Simulation summary

compound & space group & case & measured & method & remark & result \\
\hline
Ta2N & P63/mmc & on the lattice of Re2N & unstrained Ta2N (phase not stated): band gap 0 eV (metallic, no gap) & TM & - & theoretical band gap 0.00 eV \\
cubic VW & Pm-3m & - & - & DFT (PBEsol) & - & formation energy -0.09 eV/atom \\
rhombohedral Ir3Sn2Pb & R32 & - & - & PET-OMat-S (machine-learned potential) & - & volume 20.5 Å³/atom \\
trigonal ordered Sn1.25Si0.75Pb & P3m1 & fixed Sn5Ge4Si3 cell & - & DFT (r2SCAN) & - & mean distance to the nearest neighbour 2.552 Å; mean distance from the Pb site to its 4 nearest neighbours 2.636 Å \\
monoclinic Rb2MgZn2Se4 & C2/m & - & - & DFT (PBEsol) & - & formation energy -1.01 eV/atom \\
tetragonal ordered Ba0.5Ca0.5Te & P4/mmm & - & - & hybrid DFT (HSE06) & - & theoretical smallest direct gap 2.337 eV \\
trigonal TaMoSi4C6 & P3m1 & - & - & rev-vdW-DF2 & - & density of states within about 0.4 eV of the Fermi level 0.325 states/eV per atom \\
monoclinic CaSn4Se3S2 & Cm & - & - & DFT (r2SCAN) & - & formation energy -0.79 eV/atom \\
orthorhombic Sr2Mg3O5 & Immm & - & - & hybrid DFT (HSE06) & - & mean electron effective mass 0.46 m_e \\
orthorhombic ordered Ba0.5Sr0.5ZnO2 & Pmn2_1 & - & - & DFT (PBEsol) & - & mean electron effective mass 0.32 m_e \\
orthorhombic K3AgO2 & Ibam & - & - & DFT (r2SCAN) & - & lowest optical phonon at the zone centre (negative if imaginary) 62.65 cm⁻¹; mean electronic relative permittivity 3.413; long-wavelength refractive index (mean over directions) 1.848 \\
hexagonal Zr4GeC2S & P-6m2 & - & - & DFT (r2SCAN) & - & density 6.380 g/cm³; mean distance to the nearest neighbour 2.437 Å; lattice constant a 3.385 Å; mean distance from the Zr site to its 3 nearest neighbours 2.320 Å \\
orthorhombic ZnGa2SnN4 & Pmm2 & - & - & DFT (PBEsol) & - & formation energy -0.26 eV/atom \\
Li2ThBr2I4 & C2/m & - & - & DFT (PBEsol) & doubtful & hole mass (harmonic mean over directions) 1.406 m_e \\
orthorhombic BaPb3Se4 & Cmmm & - & - & hybrid DFT (HSE06) & - & theoretical band gap 1.29 eV \\
monoclinic Rb2TlGaSe6 & Cm & fixed K2TlGaSe6 cell & - & HISS & - & theoretical band gap 0.95 eV \\
Si2GeSn & R-3m & - & - & TM & - & formation energy 0.12 eV/atom \\
Ta3W6NbCo2 & Immm & - & - & PET-OMat-S (machine-learned potential) & without LO-TO splitting & highest zone-center phonon frequency 245 cm-1 \\
tetragonal Y3ZnAl2 & P4/mmm & - & - & DFT (r2SCAN) & - & density 4.612 g/cm³; mean distance to the nearest neighbour 3.099 Å; lattice constant a 3.555 Å; lattice constant c 11.00 Å; mean distance from the Y site to its 14 nearest neighbours 3.317 Å \\
tetragonal ZrZnBi & I4/mmm & - & - & mBEEF & - & density of states within about 0.2 eV of the Fermi level 0.483 states/eV per atom \\
antiperovskite Sc3InN & Pm-3m & - & - & r2SCAN+rVV10 & - & density of states within about 0.2 eV of the Fermi level 0.469 states/eV per atom \\
trigonal RbNaPH & P3m1 & - & - & DFT (PBEsol) & - & hole mass (harmonic mean over directions) 1.210 m_e; shear modulus (Hill average) 10.34 GPa; Young's modulus (Hill average) 25.88 GPa; elastic constant C11 43.35 GPa; elastic constant C12 16.34 GPa \\
Au2B & Pnnm & - & - & BLYP & - & formation energy 0.47 eV/atom \\
orthorhombic W2TiMoSe8 & Pmm2 & - & - & hybrid DFT (HSE06) & - & density of states within about 0.4 eV of the Fermi level 0.202 states/eV per atom \\